{"formula": "wurtzite GaN", "sg": "P63mc", "case": "(V_Ga + Be_Ga) complex, M_tot = 2 μ_B at q = -2, M_tot = 1 μ_B at q = -3", "xc": "DFT (r2SCAN)", "remark": "the pair isn't bound at some charges; such energies were too low in their lab check", "vertical PL energy, conduction band electron captured by the defect at q = -2 [eV]": 0.23, "Franck-Condon photoionization energy for electron release from charge -3 [eV]": 1.04, "classical (Franck-Condon) emission energy for radiative hole capture at charge -3 [eV]": 1.32, "E_abs for hole photoemission to the valence band from q = -2 (vertical) [eV]": 2.14}